We ran DFT (r2SCAN) on tetragonal BaAu3Ge (P4/nmm) and found that its Δa/a (%) per 1% ΔV/V is 0.43 and its percent change in lattice parameter c per 1% change in volume is 0.13. We ran r²SCAN+rVV10 on monoclinic GeSiS3 (P2_1/c) (at 600 K) and found that its median group velocity of heat-carrying phonons along the direction of lowest thermal conductivity is 1.6 km s⁻¹ and its median relaxation time of heat-carrying phonons along the lowest-κ direction is 13 ps. We ran DFT (r2SCAN) on hexagonal LiZnSb (P63mc) (remark: signs depend on the cell's orientation) and found that its piezo coefficient d15 is -2.0 pC/N, its piezo coefficient d31 is -3.2 pC/N and its piezo coefficient d33 is 5.0 pC/N. When S 2p core-level photoemission in stannite copper manganese tin sulfide (I-42m) (reference: 2H-TaS2, in space group 194) is calculated with DFT (r2SCAN), the EB measured from E_VBM is 162.03 eV, the core-electron binding energy shift (ΔCEBE) is 1.22 eV, the ΔBE (initial-state contribution) is 0.85 eV and the relaxation contribution to the binding energy shift is 0.36 eV.